Q: What does r²SCAN+rVV10 give for monoclinic TaSb2(20-1) grown on hexagonal ThNi2(0001)?
A: The ideal work of separation is 2.82 J/m2, the shortest interfacial contact distance is 2.46 Å and the V_CPD is 0.138 eV.

Q: What does r²SCAN+rVV10 with HSE06 band edges give for monolayer SnS2/In(101) (remark: this method failed a lab check: a barrier's change between two contacts, against spectra)?
A: The n-type Schottky barrier is 0.155 eV and the p-type Schottky barrier is 2.31 eV.

Task: estimate the r²SCAN+rVV10 with HSE06 band edges result for cubic NbN(100)/monoclinic Ca3WO6(010) (remark: this method failed a lab check: a barrier's change between two metals on one substrate).
Answer: n-type Schottky barrier 0.377 eV and p-type Schottky barrier 4.24 eV

Q: What does r²SCAN+rVV10 give for the interface between Au(111) and Al2O3(01−12) (corundum type) (remark: this method failed a lab check: a work of adhesion's change between two substrates)?
A: The ideal work of separation is 0.880 J/m2, the work of adhesion (lesser of the work of separation and twice the metal surface energy) is 0.884 J/m2 and the contact angle is 106 °.
Experiment gives Au on Al2O3 a work of adhesion of 0.53 J/m² (polycrystal, solid metal, sintered at 1000 C in air).

Task: estimate the r²SCAN+rVV10 result for cubic Xe(110) grown on cubic ScNiSb(110).
Answer: ideal work of separation 0.294 J/m2, shortest interfacial contact distance 3.15 Å and dipole-induced potential shift at the interface -1.17 eV

Q: What does r²SCAN+rVV10 give for the interface between Ni(111) and HfO2(001) (tetragonal zirconia type) (remark: this method failed a lab check: a work of adhesion's change between two substrates)?
A: The ideal work of separation is 1.40 J/m2, the work of adhesion (lesser of the work of separation and twice the metal surface energy) is 1.40 J/m2 and the contact angle is 116 °.

Task: estimate the r²SCAN+rVV10 result for hexagonal C(0001) grown on tetragonal CsN3(100) (remark: this method failed a lab check: work of separation).
Answer: ideal work of separation 0.250 J/m2

Q: What does r²SCAN+rVV10 give for cubic TbZn(111) grown on orthorhombic Cr3C(010)?
A: The ideal work of separation is 4.03 J/m2, the shortest interfacial contact distance is 2.44 Å and the V_CPD is -1.01 eV.

Q: What does r²SCAN+rVV10 with HSE06 band edges give for hexagonal BN(0001)/cubic YNiSb(110)?
A: The valence band discontinuity ΔE_v (positive if higher in the film) is -3.87 eV and the conduction band discontinuity ΔE_c (positive if higher in the film) is 1.24 eV.

Task: estimate the DFT-r2SCAN result for LiSnS2 (R-3m).
Answer: formation enthalpy -0.81 eV/atom

Task: estimate the DFT-r2SCAN result for the sodium beryllium antimonide NaBeSb (P63/mmc).
Answer: formation enthalpy -0.30 eV/atom

Q: What does r²SCAN+rVV10 give for monolayer MoTe2/TiN(100)?
A: The unrelaxed work of adhesion is 0.812 J/m2, the equilibrium interlayer distance d_eq is 3.04 Å, the work function Φ of the contact is 2.86 eV and the vacuum level change (sheet-covered minus bare surface) is 1.02 eV.